First-principles data

compound  symmetry  method  remark  formation enthalpy [eV per atom]
tetragonal TaTiNb$_4$Si$_4$  P4/m  HSE06  -  -0.83
trigonal Hf$_2$TiGeC$_4$  P3m1  WC  -  -0.02
trigonal SnPb$_3$CGe$_3$  P3m1  PET-OMAD-S (machine-learned potential)  -  0.63
hexagonal IrPtGe  P-62m  r2SCAN  -  -0.14
Mg5Ni  P4/mmm  r2SCAN  -  -0.02
monoclinic Ba$_2$ZnNAs  P2$_1$/m  PBEsol  -  -0.80
MgSrRh4  F-43m  r2SCAN  -  -0.21
tetragonal CaCuGeH  P4/nmm  HSE06  doubtful: it includes the strain energy of another functional's geometry  -0.35